Simulation summary

formula, symmetry, functional, bulk modulus B [GPa]
GaV5, "Cmmm, #65", GGA-PBEsol, 186